Simulation summary

When Sr₆Pb₁₂(OH)₄S₁₅Br₂ (Cm) is calculated with vdW-DF3-opt2, the ρ is 5.94 g cm⁻³ and the ΔE vs. competing phases is 25 meV per atom.

We ran r2SCAN+U+rVV10 on Fe₁₂SiO(OH)₂₆ (Cm) and found that its ρ is 2.65 g cm⁻³ and its ΔE vs. competing phases is 51 meV per atom.

We ran r²SCAN on VC (P4/mmm) and found that its ρ is 5.72 g cm⁻³, its cohesion energy is 6.51 eV atom⁻¹ and its electronic DOS g(E_F) is 0.581 per eV per atom. Experiment gives VC (Fm-3m) a density of 5.77 g/cm³ (specific gravity). Experiment gives VC (NaCl type, Fm-3m) a cohesive energy of 7.315 eV per atom.

When CeOs₂B₂ (Fddd) is calculated with r²SCAN, the ρ is 12.07 g cm⁻³, the ΔE vs. competing phases is -59 meV per atom, the cohesion energy is 7.05 eV atom⁻¹ and the electronic DOS g(E_F) is 0.89 per eV per atom.

When Co₂Ni₂Pt (I4/mmm) is calculated with r²SCAN, the ρ is 12.13 g cm⁻³, the ΔE vs. competing phases is 81 meV per atom, the cohesion energy is 4.90 eV atom⁻¹ and the electronic DOS g(E_F) is 0.70 per eV per atom.

We ran r2SCAN+rVV10 on GaPHCl (P-3m1) and found that its ρ is 2.77 g cm⁻³, its ΔE vs. competing phases is 88 meV per atom and its cohesion energy is 3.16 eV atom⁻¹.

We ran GGA-PBEsol on stannite Cu₂ZnSiTe₄ and found that its ρ is 5.84 g cm⁻³ and its ΔE vs. competing phases is 10 meV per atom. Experimentally, it has a density of 5.77 g/cm³ (stannite, 300 K, X-ray).

When Fe2ReIn (Cmcm) is calculated with r²SCAN, the ρ is 10.77 g cm⁻³, the ΔE vs. competing phases is 57 meV per atom, the cohesion energy is 4.76 eV atom⁻¹ and the electronic DOS g(E_F) is 0.57 per eV per atom.

When Ba₂BiAlO₆ (P6₃mc) is calculated with r²SCAN, the ρ is 7.30 g cm⁻³, the ΔE vs. competing phases is 33 meV per atom and the cohesion energy is 5.14 eV atom⁻¹.

When Pb₄Zr₃TiO₁₂ (I4mm) is calculated with r2SCAN+rVV10, the ρ is 7.95 g cm⁻³, the ΔE vs. competing phases is 36 meV per atom and the cohesion energy is 6.18 eV atom⁻¹.

We ran r²SCAN on Ga2Al7 (R-3m) and found that its ρ is 3.72 g cm⁻³, its cohesion energy is 3.40 eV atom⁻¹ and its electronic DOS g(E_F) is 0.354 per eV per atom.

We ran r²SCAN on TiFe₃Co₈Ge₄ (Pm-3m) and found that its ρ is 8.62 g cm⁻³, its ΔE vs. competing phases is 12 meV per atom, its cohesion energy is 4.77 eV atom⁻¹ and its electronic DOS g(E_F) is 0.19 per eV per atom.